First-principles data

formula & case & functional & remark & binding energy (E$_F$ at the CBM, > 0 is attractive) [eV] \\
\hline
hexagonal boron nitride & magnesium–boron complex (Mg$_{\mathrm{B}}$–B$_{\mathrm{N}}$) & HSE06 & B_N–Mg_B(-3) has rearranged away from the named sites; B_N–Mg_B(-3) may not be converged & 0.10 \\